Relaxed structures from a DFT study of these cases:
- an O vacancy with added F near the interface of amorphous SiO2 on monolayer MoS2
- an O vacancy near the interface of amorphous SiO2 on monolayer MoS2

They can include metastable forms and reference structures, such as a clean host or a free molecule. Learned potentials proposed many of the starting structures, and made any amorphous part.

A periodic cell (FH8Mo16O85S32Si41, net moment 1 μB), relaxed in r2SCAN+rVV10:
183
Lattice="12.6898 0 0 0 10.9897 0 0 0 22.2049" pbc="T T T"
S 1.723 2.558 1.549
S 4.894 2.555 1.549
S 8.063 2.555 1.543
S 11.241 2.554 1.54
S 11.239 8.041 1.549
S 0.14 10.793 1.547
S 9.652 10.788 1.541
S 0.138 5.299 1.557
S 3.309 5.299 1.562
S 6.484 5.3 1.558
S 9.654 5.291 1.565
S 1.735 8.033 1.596
S 4.895 8.041 1.567
S 8.064 8.047 1.562
S 3.307 10.79 1.552
S 6.478 10.79 1.55
Mo 0.137 1.636 3.101
Mo 3.309 1.636 3.103
Mo 6.482 1.636 3.102
Mo 9.65 1.634 3.092
Mo 1.724 4.381 3.117
Mo 4.896 4.38 3.113
Mo 8.068 4.377 3.114
Mo 11.239 4.382 3.108
Mo 0.131 7.126 3.116
Mo 3.316 7.119 3.131
Mo 6.489 7.128 3.119
Mo 9.652 7.129 3.111
Mo 1.722 9.884 3.117
Mo 4.894 9.882 3.114
Mo 8.068 9.878 3.108
Mo 11.242 9.881 3.101
S 11.23 2.548 4.638
S 1.723 2.545 4.662
S 4.896 2.545 4.665
S 8.07 2.542 4.664
S 0.13 5.294 4.675
S 3.312 5.285 4.68
S 6.485 5.292 4.672
S 9.651 5.294 4.668
S 1.719 8.048 4.678
S 4.903 8.044 4.668
S 8.072 8.05 4.676
S 11.237 8.056 4.658
S 0.13 10.801 4.667
S 3.305 10.804 4.665
S 6.486 10.802 4.659
S 9.654 10.8 4.654
H 4.856 9.034 6.847
H 11.632 6.577 6.88
F 12.621 2.062 7.268
O 4.848 9.898 7.273
H 10.252 0.537 7.41
O 10.088 1.474 7.581
O 10.973 6.632 7.582
H 10.441 8.382 7.622
O 10.938 3.985 7.701
O 9.958 9.222 7.718
O 7.467 9.917 7.932
Si 11.286 2.45 8.032
Si 5.949 10.225 8.403
Si 10.882 5.342 8.583
Si 8.686 9.188 8.714
O 5.766 0.793 8.773
O 3.53 2.218 8.992
O 8.274 7.694 9.164
O 9.441 5.385 9.306
O 1.189 1.077 9.604
Si 5.01 1.917 9.621
O 11.606 2.369 9.622
O 5.91 3.248 9.604
O 12.129 5.41 9.608
O 6.726 5.658 9.607
O 5.738 9.314 9.718
O 1.393 3.709 9.915
Si 8.199 6.265 9.874
Si 2.23 2.31 9.979
O 9.006 9.986 10.079
Si 12.442 1.194 10.36
Si 5.757 4.638 10.403
O 4.211 5.102 10.351
O 1.862 6.229 10.362
O 11.489 10.875 10.35
Si 0.738 5.066 10.496
O 4.005 7.663 10.717
Si 3.324 6.26 11.047
Si 4.841 8.986 10.999
Si 9.993 10.838 10.996
O 9.391 1.359 11.117
O 4.846 1.543 11.199
O 3.789 10.18 11.305
O 8.315 6.208 11.49
O 0.145 1.573 11.9
O 6.099 4.511 11.991
O 10.778 6.136 11.978
O 0.374 5.06 12.1
Si 4.098 0.513 12.197
O 9.424 3.784 12.168
O 5.85 8.821 12.261
O 7.272 2.27 12.436
Si 8.894 2.263 12.368
Si 9.391 5.404 12.38
O 1.003 10.131 12.48
O 10.076 10.217 12.5
O 3.248 6.036 12.659
O 0.133 7.658 12.749
O 2.712 1.114 12.771
Si 12.145 6.193 12.835
Si 1.143 0.719 12.855
Si 6.345 3.397 13.131
O 5.094 0.065 13.394
Si 0.951 8.847 13.463
Si 6.161 9.834 13.493
O 7.653 10.419 13.454
O 9.38 1.443 13.704
O 2.469 8.318 13.741
Si 9.195 10.804 13.743
O 4.958 2.847 13.778
O 9.153 5.658 13.947
Si 3.009 6.817 14.054
O 0.666 0.963 14.371
O 7.178 3.978 14.403
O 11.719 5.972 14.389
O 4.412 6.876 14.881
O 5.991 9.018 14.863
O 0.289 9.379 14.862
O 1.857 6.097 14.963
Si 10.238 6.086 15.06
O 9.681 10.168 15.128
Si 4.362 2.94 15.289
O 3.136 3.961 15.303
O 9.724 7.55 15.504
Si 0.52 10.842 15.541
O 3.846 1.495 15.777
Si 5.155 7.996 15.783
Si 7.077 3.742 16.001
Si 2.089 4.921 16.057
Si 9.572 8.985 16.22
O 5.503 3.498 16.31
O 10.252 5.064 16.311
O 1.886 10.808 16.401
O 12.022 0.366 16.466
O 7.912 2.42 16.464
O 0.804 4.024 16.518
O 4.027 8.834 16.59
O 7.696 4.984 16.849
O 6.212 7.421 16.891
Si 2.931 0.909 16.971
O 8.159 9.176 17.017
O 10.824 9.054 17.217
O 2.7 5.564 17.423
Si 9.189 4.982 17.53
O 9.883 1.151 17.675
O 2.151 2.102 17.728
Si 11.461 0.916 17.87
Si 8.671 2.18 17.89
Si 0.893 3.123 17.891
Si 6.983 8.461 17.9
O 3.886 0.126 18.01
Si 4.171 9.522 18.053
O 12.24 2.296 18.225
O 9.305 3.604 18.366
O 9.512 6.227 18.478
O 5.76 9.4 18.471
O 0.306 8.548 18.602
Si 11.495 9.167 18.677
H 7.079 0.927 18.88
O 7.642 1.69 19.035
Si 2.376 5.337 19.015
O 3.054 8.832 18.992
O 11.646 10.759 19.01
O 1.261 4.143 19.095
O 7.74 7.905 19.216
H 4.242 4.22 19.548
Si 1.619 8.273 19.534
Si 9.22 7.336 19.619
O 1.783 6.67 19.687
O 10.448 8.404 19.667
O 3.725 4.977 19.831
O 1.236 9.005 20.917
O 9.164 6.712 21.102
H 8.41 6.163 21.333
H 1.706 8.769 21.726

A periodic cell (FH8Mo16O85S32Si41, charge +1), relaxed in r2SCAN+rVV10:
183
Lattice="12.6898 0 0 0 10.9897 0 0 0 22.2049" pbc="T T T"
S 4.673 2.369 1.944
S 4.674 7.857 1.945
S 3.076 10.606 1.948
S 6.269 10.612 1.948
S 1.471 2.355 1.989
S 7.881 2.365 1.997
S 3.076 5.104 1.957
S 6.276 5.11 1.955
S 9.463 5.108 2.004
S 12.583 5.098 2.001
S 1.499 7.863 1.969
S 7.86 7.873 1.961
S 11.022 7.88 1.972
S 9.444 10.644 2.004
S 12.598 10.634 2.003
S 11.024 2.374 2.088
Mo 3.094 1.448 3.507
Mo 6.251 1.453 3.507
Mo 1.506 4.194 3.537
Mo 4.676 4.198 3.507
Mo 7.848 4.211 3.537
Mo 3.091 6.938 3.509
Mo 6.266 6.947 3.504
Mo 9.436 6.959 3.53
Mo 12.611 6.95 3.525
Mo 1.505 9.695 3.529
Mo 4.672 9.696 3.5
Mo 7.847 9.7 3.526
Mo 9.426 1.45 3.607
Mo 12.625 1.441 3.604
Mo 11.025 4.22 3.615
Mo 11.02 9.701 3.553
S 4.677 7.858 5.048
S 6.244 10.618 5.05
S 1.553 2.36 5.088
S 4.671 2.369 5.065
S 7.79 2.381 5.087
S 3.103 5.114 5.076
S 6.247 5.127 5.073
S 12.647 5.147 5.109
S 9.4 5.156 5.109
S 1.518 7.858 5.078
S 7.834 7.866 5.074
S 11.032 7.859 5.075
S 3.099 10.612 5.064
S 9.414 10.589 5.114
S 12.623 10.575 5.124
S 11.038 2.367 5.23
H 8.559 2.253 7.197
H 4.509 8.776 7.413
Si 10.751 2.659 7.634
O 11.015 4.23 7.593
O 9.854 8.915 7.597
O 4.648 9.714 7.576
O 9.286 2.06 7.808
F 1.492 3.3 7.82
H 10.501 8.215 7.79
O 7.357 9.662 7.809
O 11.591 6.796 8.137
H 12.528 7.014 8.124
Si 5.943 10.142 8.448
O 5.838 0.76 8.623
Si 8.647 9.118 8.645
O 11.682 2.012 8.747
O 3.599 2.174 8.764
Si 11.164 5.358 8.775
Si 2.063 2.488 9.058
O 1.264 1.066 9.192
O 5.937 3.273 9.306
Si 5.063 1.927 9.421
O 9.678 5.478 9.36
O 6.996 5.59 9.48
O 8.38 7.756 9.463
Si 12.457 1.062 9.844
O 12.304 4.847 9.781
O 8.948 10.242 9.752
O 5.921 9.408 9.883
O 4.383 5.288 9.98
Si 8.381 6.248 9.97
O 11.505 10.755 10.016
Si 5.86 4.655 10.141
O 1.928 6.063 10.242
O 1.771 3.446 10.34
O 3.908 7.802 10.438
Si 0.965 4.823 10.671
Si 10.03 10.869 10.736
Si 3.436 6.311 10.794
O 9.639 1.451 10.917
O 4.861 1.658 11.002
Si 4.777 9.046 10.952
O 3.763 10.297 11.088
O 0.059 1.541 11.382
O 8.457 6.06 11.577
O 6.071 4.508 11.733
Si 4.05 0.643 11.967
O 10.979 6.096 11.97
O 9.712 3.734 12.123
O 1.073 10.178 12.139
Si 9.054 2.264 12.198
O 7.434 2.381 12.162
O 0.599 5.036 12.245
O 9.978 10.165 12.203
O 5.579 8.788 12.339
Si 1.069 0.797 12.431
O 2.619 1.296 12.351
Si 9.624 5.325 12.42
O 3.485 6.1 12.403
O 0.294 7.689 12.517
Si 12.344 6.243 12.833
Si 6.473 3.469 12.889
O 5.004 0.19 13.198
Si 1.099 8.923 13.168
O 7.56 10.391 13.26
O 2.626 8.396 13.421
Si 6.022 9.929 13.423
O 9.386 1.35 13.505
Si 9.133 10.726 13.496
O 5.148 2.884 13.613
Si 3.177 6.903 13.779
O 0.513 1.043 13.923
O 9.479 5.505 14.002
O 7.316 4.17 14.09
O 11.942 6.2 14.405
O 0.449 9.469 14.559
O 2.012 6.164 14.65
O 4.538 6.975 14.664
O 5.836 9.294 14.884
O 9.679 10.095 14.859
O 3.254 3.991 15.043
Si 4.577 3.101 15.121
Si 10.468 6.152 15.095
Si 0.662 10.973 15.153
O 9.749 7.552 15.448
O 2.168 0.05 15.729
Si 7.262 3.982 15.706
Si 5.144 8.068 15.687
O 4.235 1.669 15.761
Si 2.212 4.99 15.758
O 5.679 3.858 16.049
O 8.005 2.592 16.115
Si 9.611 9.031 16.07
O 0.911 4.112 16.204
O 12.309 0.39 16.277
O 10.568 5.226 16.414
O 7.964 5.155 16.582
O 3.94 8.684 16.58
Si 3.082 0.997 16.662
O 6.281 7.497 16.709
O 8.211 9.27 16.881
O 10.899 9.167 17.023
O 10.024 1.273 17.146
O 2.817 5.637 17.121
O 2.177 2.116 17.385
Si 8.767 2.212 17.506
Si 9.345 5.048 17.471
Si 11.56 1.025 17.553
Si 0.979 3.196 17.57
Si 7.019 8.54 17.738
O 3.815 0.102 17.778
O 12.296 2.425 17.915
Si 4.15 9.526 17.954
O 9.334 3.591 18.168
H 7.183 0.823 18.317
O 5.768 9.459 18.293
Si 11.499 9.327 18.517
O 7.767 1.54 18.58
O 9.531 6.184 18.584
O 0.327 8.758 18.599
Si 2.457 5.421 18.705
O 1.396 4.183 18.783
O 11.594 10.938 18.777
O 3.083 8.942 19.019
O 7.762 7.964 19.05
H 4.447 4.526 19.186
O 1.761 6.713 19.349
O 3.812 5.149 19.548
Si 9.233 7.451 19.545
Si 1.637 8.317 19.463
O 10.435 8.547 19.473
O 1.307 8.797 20.975
O 9.163 7.037 21.107
H 8.451 6.449 21.369
H 1.994 8.704 21.638

A periodic cell (FH8Mo16O85S32Si41, charge +1), relaxed in r2SCAN+rVV10:
183
Lattice="12.6898 0 0 0 10.9897 0 0 0 22.2049" pbc="T T T"
S 0.784 0.217 1.524
S 3.961 0.222 1.516
S 7.139 0.219 1.523
S 10.311 0.214 1.53
S 2.373 2.973 1.516
S 5.553 2.967 1.515
S 8.727 2.966 1.526
S 11.894 2.969 1.52
S 0.789 5.72 1.525
S 3.961 5.71 1.516
S 7.142 5.707 1.524
S 10.319 5.713 1.537
S 2.377 8.463 1.543
S 5.553 8.464 1.516
S 8.732 8.475 1.528
S 11.883 8.461 1.538
Mo 10.312 2.048 3.08
Mo 0.792 2.051 3.075
Mo 3.964 2.056 3.069
Mo 7.135 2.051 3.077
Mo 2.378 4.801 3.079
Mo 5.548 4.797 3.074
Mo 8.729 4.796 3.085
Mo 11.897 4.8 3.083
Mo 0.785 7.546 3.089
Mo 3.968 7.538 3.072
Mo 7.145 7.546 3.069
Mo 10.305 7.546 3.091
Mo 2.378 10.303 3.082
Mo 5.548 10.299 3.075
Mo 8.721 10.294 3.088
Mo 11.895 10.293 3.093
S 0.796 0.225 4.641
S 3.963 0.235 4.627
S 7.129 0.224 4.64
S 10.304 0.218 4.643
S 2.379 2.966 4.631
S 5.547 2.968 4.631
S 8.722 2.961 4.637
S 11.901 2.972 4.622
S 0.791 5.715 4.644
S 3.967 5.713 4.633
S 7.136 5.715 4.631
S 10.309 5.711 4.644
S 2.382 8.464 4.634
S 5.558 8.454 4.611
S 8.713 8.459 4.638
S 11.891 8.46 4.652
H 4.579 8.886 6.693
H 8.818 1.718 7.079
F 11.808 1.462 7.211
H 11.878 6.515 7.309
O 4.449 9.589 7.341
O 10.896 3.841 7.722
H 10.234 8.129 7.737
O 9.68 8.926 7.713
O 7.115 9.551 7.804
O 9.279 1.664 7.922
O 11.139 6.497 7.927
Si 10.758 2.271 8.07
Si 5.642 9.912 8.366
Si 8.371 8.931 8.639
Si 10.852 5.111 8.732
O 5.466 0.496 8.758
O 8.043 7.452 9.211
O 9.364 5.199 9.349
O 3.203 1.798 9.425
O 5.596 3.003 9.529
O 11.221 2.098 9.62
O 6.634 5.314 9.558
Si 4.821 1.62 9.679
O 5.516 9.035 9.726
O 0.784 0.776 9.778
O 11.992 4.866 9.86
Si 8.059 6.008 9.883
O 8.53 9.873 9.946
O 4.046 4.97 10.249
Si 1.883 1.83 10.303
Si 5.556 4.408 10.335
Si 11.953 0.905 10.393
O 11.039 10.576 10.409
O 1.642 5.852 10.493
O 1.288 3.262 10.644
Si 0.553 4.713 10.843
O 3.672 7.486 10.759
Si 4.561 8.781 10.974
Si 9.495 10.611 10.965
O 9.047 1.18 11.115
Si 3.139 6.015 11.074
O 3.513 10.03 11.111
O 4.848 1.271 11.276
O 8.129 5.943 11.504
O 5.805 4.306 11.936
Si 3.827 0.311 12.038
O 2.288 1.146 11.952
O 12.315 1.281 11.963
O 10.597 5.972 12.056
O 9.306 3.576 12.201
O 5.468 8.739 12.321
Si 8.671 2.098 12.398
O 0.169 4.896 12.417
Si 9.222 5.195 12.422
O 9.421 9.933 12.442
O 0.918 9.95 12.403
O 7.065 2.19 12.516
Si 0.829 0.532 12.719
O 3.148 5.777 12.687
O 12.613 7.537 12.755
Si 11.909 6.099 12.988
Si 6.085 3.292 13.157
Si 0.826 8.677 13.425
O 4.417 10.836 13.451
Si 5.667 9.744 13.585
O 7.094 10.478 13.569
O 9.128 1.217 13.701
O 2.327 8.105 13.655
Si 8.71 10.624 13.741
O 4.722 2.664 13.8
O 8.959 5.429 13.985
Si 2.83 6.6 14.048
O 0.848 0.812 14.282
O 6.837 3.992 14.41
O 11.442 6.026 14.536
O 0.196 9.291 14.792
O 1.62 5.942 14.923
O 4.174 6.689 14.953
O 5.554 8.938 14.952
O 9.233 9.925 15.074
Si 9.934 5.951 15.155
Si 4.13 2.808 15.317
O 2.884 3.803 15.253
Si 0.439 10.738 15.486
O 9.248 7.338 15.609
O 3.644 1.364 15.837
Si 4.837 7.833 15.888
Si 6.804 3.68 16.005
Si 1.843 4.762 16.026
O 11.848 0.31 16.242
Si 9.211 8.819 16.244
O 5.236 3.419 16.336
O 7.637 2.325 16.357
O 10.008 4.91 16.384
O 0.561 3.855 16.457
O 1.696 10.678 16.473
O 3.697 8.6 16.742
O 7.452 4.869 16.897
O 5.962 7.285 16.925
Si 2.739 0.788 17.045
O 10.575 8.915 17.09
O 7.867 9.078 17.133
O 9.657 1.01 17.399
O 2.451 5.391 17.392
Si 8.937 4.796 17.601
Si 11.222 0.784 17.669
O 1.928 1.988 17.753
Si 8.419 1.975 17.751
Si 0.636 2.984 17.851
Si 6.704 8.297 17.981
O 11.98 2.146 18.11
O 3.683 10.974 18.067
Si 3.886 9.366 18.169
O 9.021 3.367 18.346
O 9.275 5.989 18.606
O 0.025 8.404 18.58
Si 11.219 9.031 18.574
O 5.473 9.206 18.572
H 6.881 0.591 18.668
O 11.389 10.637 18.817
O 7.429 1.356 18.861
Si 2.097 5.185 18.988
O 0.952 4.018 19.05
O 2.741 8.777 19.135
O 7.469 7.679 19.253
H 3.9 4.003 19.618
O 1.518 6.532 19.625
Si 1.301 8.129 19.564
O 10.155 8.298 19.561
Si 8.972 7.181 19.658
O 3.424 4.81 19.826
O 0.839 8.757 20.972
O 8.967 6.675 21.181
H 8.193 6.208 21.515
H 1.468 8.758 21.706

A periodic cell (FH8Mo16O85S32Si41, charge +1), relaxed in r2SCAN+rVV10:
183
Lattice="12.6898 0 0 0 10.9897 0 0 0 22.2049" pbc="T T T"
S 0.872 0.058 1.524
S 4.039 0.06 1.522
S 7.211 0.056 1.519
S 10.386 0.053 1.523
S 2.455 2.813 1.521
S 5.628 2.806 1.518
S 8.8 2.804 1.512
S 11.978 2.812 1.516
S 7.209 5.546 1.522
S 0.872 5.562 1.525
S 4.039 5.552 1.524
S 10.393 5.556 1.52
S 5.626 8.302 1.521
S 8.803 8.312 1.52
S 11.967 8.298 1.531
S 2.465 8.301 1.555
Mo 0.874 1.891 3.076
Mo 4.044 1.893 3.075
Mo 7.215 1.889 3.074
Mo 10.387 1.896 3.067
Mo 2.456 4.641 3.085
Mo 5.625 4.634 3.079
Mo 8.804 4.635 3.071
Mo 11.974 4.645 3.077
Mo 0.865 7.386 3.09
Mo 4.049 7.377 3.086
Mo 7.221 7.383 3.068
Mo 10.381 7.387 3.081
Mo 2.459 10.142 3.091
Mo 5.626 10.137 3.08
Mo 8.79 10.13 3.082
Mo 11.979 10.13 3.082
S 0.87 0.065 4.643
S 4.045 0.073 4.636
S 7.208 0.063 4.638
S 10.382 0.059 4.613
S 2.458 2.805 4.636
S 5.63 2.804 4.635
S 8.802 2.806 4.63
S 11.978 2.814 4.62
S 4.045 5.548 4.642
S 0.865 5.555 4.644
S 7.218 5.551 4.628
S 10.38 5.552 4.628
S 2.46 8.303 4.644
S 5.641 8.294 4.624
S 8.79 8.295 4.632
S 11.966 8.3 4.645
H 10.892 0.974 6.474
H 4.752 8.706 6.868
H 11.857 6.749 7.26
O 11.173 1.197 7.379
O 4.519 9.482 7.389
H 10.172 8.28 7.639
O 10.969 3.967 7.683
O 9.624 9.081 7.664
O 11.037 6.648 7.756
O 7.136 9.812 7.936
F 0.607 2.72 7.983
Si 11.496 2.539 8.118
Si 5.612 10.057 8.426
O 5.25 0.637 8.62
Si 10.819 5.307 8.645
Si 8.374 9.062 8.675
O 3.085 2.137 8.858
O 7.971 7.554 9.113
O 9.324 5.32 9.219
Si 1.601 2.291 9.365
O 5.508 3.107 9.424
Si 4.587 1.801 9.487
O 6.602 5.385 9.483
O 0.872 0.908 9.74
O 11.414 2.3 9.697
O 12.002 5.147 9.732
Si 8.008 6.112 9.796
O 5.535 9.338 9.869
O 8.696 9.844 10.052
Si 5.528 4.48 10.28
O 4.026 5.071 10.255
O 1.275 3.49 10.357
O 1.655 6.07 10.434
O 11.155 10.743 10.403
Si 12.098 1.039 10.496
Si 0.564 4.925 10.723
O 3.748 7.605 10.656
Si 3.154 6.177 11.041
Si 9.637 10.687 11.015
O 9.095 1.235 11.104
O 4.396 1.494 11.058
Si 4.54 8.927 11.054
O 3.441 10.095 11.293
O 8.107 6.06 11.409
O 5.861 4.335 11.863
O 12.438 1.459 12.011
O 10.55 5.956 11.997
Si 3.736 0.468 12.121
O 9.128 3.648 12.171
O 0.168 4.998 12.294
O 6.963 2.114 12.401
Si 8.586 2.129 12.365
Si 9.13 5.27 12.373
O 5.447 8.726 12.384
O 0.726 10.063 12.507
O 9.672 10.064 12.513
O 2.349 1.14 12.603
O 3.124 5.956 12.65
O 12.507 7.604 12.754
Si 0.84 0.646 12.903
Si 11.859 6.135 12.929
Si 6.046 3.272 13.065
O 4.748 0.068 13.317
Si 0.682 8.76 13.469
O 7.277 10.335 13.527
Si 5.764 9.807 13.559
O 9.066 1.315 13.7
O 4.636 2.759 13.685
O 2.204 8.215 13.677
Si 8.835 10.683 13.777
O 8.854 5.575 13.92
Si 2.769 6.731 14.034
O 6.864 3.876 14.332
O 0.475 0.865 14.443
O 11.384 5.987 14.467
O 1.577 6.004 14.884
O 4.126 6.828 14.922
O 0.051 9.273 14.883
O 5.514 9.099 14.973
Si 9.876 6.025 15.089
Si 4.032 2.832 15.199
O 2.793 3.836 15.184
O 9.354 10.063 15.154
O 9.296 7.46 15.542
Si 0.265 10.722 15.591
O 3.524 1.385 15.701
Si 6.741 3.651 15.938
Si 4.801 7.956 15.866
Si 1.784 4.809 15.973
O 5.162 3.405 16.219
O 9.893 4.976 16.313
Si 9.233 8.899 16.269
O 7.571 2.329 16.406
O 0.487 3.936 16.446
O 11.728 0.227 16.469
O 1.61 10.691 16.475
O 3.646 8.681 16.738
O 7.338 4.896 16.795
O 5.92 7.394 16.912
Si 2.656 0.838 16.954
O 7.847 9.146 17.096
O 10.518 8.92 17.229
O 2.437 5.426 17.328
Si 8.812 4.893 17.52
O 9.581 1.103 17.582
O 1.872 2.053 17.669
Si 11.141 0.832 17.843
Si 8.331 2.078 17.832
Si 0.59 3.048 17.831
O 3.642 0.095 17.991
Si 6.665 8.414 17.959
Si 3.847 9.482 18.139
O 11.953 2.199 18.178
O 8.914 3.51 18.348
O 9.127 6.138 18.472
O 5.439 9.341 18.536
O 12.666 8.511 18.698
Si 11.149 9.085 18.709
H 6.742 0.777 18.77
Si 2.099 5.246 18.924
O 7.317 1.523 18.959
O 0.951 4.083 19.022
O 11.255 10.69 19.008
O 2.715 8.911 19.137
O 7.403 7.829 19.271
H 3.932 4.091 19.491
O 1.544 6.608 19.554
Si 8.878 7.229 19.643
Si 1.31 8.203 19.585
O 10.105 8.301 19.686
O 3.435 4.869 19.754
O 8.842 6.569 21.112
O 0.923 8.744 21.056
H 8.08 6.035 21.355
H 1.619 8.734 21.724

A periodic cell (FH8Mo16O85S32Si41, charge +1), relaxed in r2SCAN+rVV10:
183
Lattice="12.6898 0 0 0 10.9897 0 0 0 22.2049" pbc="T T T"
S 1.543 2.544 1.587
S 4.716 2.544 1.59
S 7.884 2.546 1.59
S 11.06 2.543 1.586
S 3.131 5.287 1.597
S 6.306 5.288 1.601
S 9.467 5.283 1.613
S 12.646 5.289 1.595
S 1.551 8.026 1.626
S 4.718 8.03 1.604
S 7.886 8.037 1.605
S 11.06 8.036 1.597
S 3.129 10.78 1.59
S 6.302 10.78 1.594
S 9.473 10.776 1.594
S 12.646 10.78 1.59
Mo 3.13 1.625 3.142
Mo 6.302 1.626 3.146
Mo 9.469 1.626 3.138
Mo 12.649 1.623 3.143
Mo 1.545 4.371 3.151
Mo 4.716 4.37 3.154
Mo 7.886 4.368 3.163
Mo 11.06 4.374 3.152
Mo 3.134 7.109 3.164
Mo 6.31 7.116 3.16
Mo 9.475 7.122 3.158
Mo 12.642 7.117 3.156
Mo 1.543 9.873 3.155
Mo 4.714 9.871 3.153
Mo 7.886 9.866 3.158
Mo 11.065 9.868 3.153
S 1.546 2.537 4.699
S 4.714 2.536 4.706
S 7.887 2.533 4.709
S 11.055 2.539 4.681
S 3.129 5.277 4.715
S 6.301 5.283 4.716
S 9.475 5.287 4.716
S 12.646 5.285 4.712
S 1.542 8.037 4.714
S 4.719 8.031 4.703
S 7.891 8.035 4.718
S 11.063 8.038 4.707
S 3.126 10.792 4.704
S 6.301 10.791 4.703
S 9.476 10.791 4.705
S 12.647 10.787 4.708
H 4.694 8.997 6.801
H 9.842 0.944 6.936
H 11.987 6.526 7.111
F 12.5 1.803 7.254
O 4.689 9.778 7.37
O 9.908 9.029 7.607
O 9.919 1.504 7.719
O 11.108 3.952 7.717
H 10.474 8.24 7.65
O 11.368 6.592 7.848
O 7.374 9.681 7.772
Si 11.233 2.374 8.012
Si 5.918 10.073 8.358
Si 8.643 9.076 8.596
O 5.781 0.663 8.742
Si 11.104 5.233 8.709
O 8.348 7.624 9.243
O 3.518 1.968 9.41
O 9.638 5.348 9.371
O 5.903 3.176 9.518
O 11.583 2.264 9.602
O 6.913 5.504 9.566
Si 5.136 1.788 9.663
O 5.82 9.2 9.724
O 1.114 0.912 9.79
O 12.275 5.026 9.816
O 8.853 10.076 9.849
Si 8.346 6.174 9.902
O 4.326 5.132 10.225
Si 2.196 1.996 10.285
Si 5.839 4.579 10.325
Si 12.28 1.063 10.393
O 11.354 10.744 10.389
O 1.925 6.016 10.463
O 1.58 3.424 10.606
O 3.952 7.654 10.725
Si 0.836 4.873 10.802
Si 9.796 10.791 10.903
Si 3.42 6.183 11.045
Si 4.848 8.943 10.96
O 9.353 1.362 11.062
O 3.813 10.201 11.093
O 5.166 1.432 11.259
O 8.418 6.095 11.524
O 2.607 1.326 11.938
O 6.073 4.475 11.928
Si 4.136 0.48 12.021
O 12.629 1.443 11.964
O 10.896 6.16 12.047
O 9.639 3.742 12.18
O 5.744 8.885 12.314
Si 8.987 2.269 12.358
O 0.456 5.056 12.379
Si 9.536 5.357 12.42
O 1.239 10.118 12.386
O 9.688 10.093 12.367
O 7.383 2.382 12.481
Si 1.156 0.7 12.705
O 3.443 5.95 12.659
O 0.247 7.702 12.74
Si 12.221 6.269 12.966
Si 6.392 3.464 13.14
O 4.714 0.008 13.436
Si 1.146 8.846 13.409
O 7.383 10.649 13.52
O 9.435 1.368 13.649
O 2.648 8.277 13.643
Si 5.962 9.905 13.564
Si 9 10.78 13.679
O 5.047 2.816 13.799
O 9.293 5.565 13.99
Si 3.148 6.77 14.028
O 1.201 0.979 14.267
O 7.145 4.175 14.386
O 11.769 6.19 14.519
O 0.518 9.465 14.775
O 1.944 6.109 14.908
O 4.499 6.855 14.925
O 5.874 9.108 14.938
O 9.527 10.065 15.002
Si 10.268 6.105 15.152
Si 4.46 2.973 15.317
O 3.224 3.981 15.256
Si 0.774 10.91 15.467
O 9.572 7.49 15.605
O 3.968 1.534 15.842
Si 5.163 7.993 15.868
Si 7.136 3.852 15.979
Si 2.172 4.937 16.017
O 12.184 0.508 16.204
Si 9.528 8.988 16.198
O 7.973 2.494 16.308
O 5.573 3.583 16.329
O 0.896 4.021 16.443
O 10.353 5.075 16.389
O 2.023 10.839 16.464
O 4.024 8.755 16.727
O 7.792 5.033 16.875
O 6.295 7.446 16.899
Si 3.062 0.949 17.044
O 10.906 9.123 17.016
O 8.191 9.25 17.098
O 9.982 1.166 17.358
O 2.763 5.579 17.386
Si 11.551 0.964 17.632
Si 9.269 4.945 17.593
Si 8.739 2.125 17.707
O 2.244 2.144 17.754
Si 0.96 3.153 17.839
Si 7.039 8.459 17.955
O 4.01 0.139 18.059
O 12.292 2.331 18.087
Si 4.213 9.519 18.156
O 9.337 3.508 18.325
O 0.375 8.589 18.464
Si 11.566 9.214 18.494
H 7.186 0.736 18.593
O 9.603 6.11 18.631
O 5.803 9.357 18.555
O 7.737 1.494 18.8
O 11.735 10.812 18.77
O 1.274 4.189 19.038
Si 2.403 5.371 18.98
O 3.063 8.93 19.115
O 7.826 7.845 19.218
Si 1.602 8.309 19.511
O 10.505 8.473 19.475
H 4.232 4.227 19.605
O 1.798 6.709 19.619
Si 9.333 7.357 19.627
O 3.732 5.016 19.824
O 1.075 8.974 20.877
O 9.387 6.929 21.173
H 8.828 6.211 21.482
H 1.456 8.71 21.724
